{"formula": "NiPd4Au", "sg": "Pmmm", "xc": "DFT-r2SCAN", "E_form [eV/atom]": -0.01}